MoCr3W2 (Amm2, #38) was studied in PBEsol, where its longitudinal speed of sound in a polycrystal equals 5.998 km/s, its transverse speed of sound in a polycrystal equals 3.159 km/s and its elastic Debye temperature equals 442.0 K.
GaLiAg2F6 (Fm-3m, #225) was studied in SevenNet-0 (machine-learned potential), where its longitudinal speed of sound in a polycrystal equals 4.076 km/s, its transverse speed of sound in a polycrystal equals 2.040 km/s and its elastic Debye temperature equals 293.1 K.
Pt9TiHf2 (P-3m1, #164) was studied in PBEsol, where its longitudinal speed of sound in a polycrystal equals 4.697 km/s, its transverse speed of sound in a polycrystal equals 2.530 km/s and its elastic Debye temperature equals 337.1 K.
Within PBEsol, Pt3PdNi2Sb6 (R-3, #148) is found to have a longitudinal speed of sound in a polycrystal of 4.053 km/s, a transverse speed of sound in a polycrystal of 1.835 km/s and an elastic Debye temperature of 229.6 K.
Within PBEsol, Ta5NbTe6 (P-62m) is found to have a longitudinal speed of sound in a polycrystal of 4.404 km/s, a transverse speed of sound in a polycrystal of 2.355 km/s and an elastic Debye temperature of 284.4 K.
PdFe2 (Fd-3m, #227) was studied in HSE06 (remark: doubtful), where its longitudinal speed of sound in a polycrystal equals 5.265 km/s, its transverse speed of sound in a polycrystal equals 2.869 km/s and its elastic Debye temperature equals 400.7 K.
Sn6SiGe5 (Cm, #8) was studied in HSE06, where its longitudinal speed of sound in a polycrystal equals 4.454 km/s, its transverse speed of sound in a polycrystal equals 2.672 km/s and its elastic Debye temperature equals 288.7 K.
Within PBEsol, RuCu (Amm2) is found to have a longitudinal speed of sound in a polycrystal of 5.761 km/s, a transverse speed of sound in a polycrystal of 2.828 km/s and an elastic Debye temperature of 407.7 K.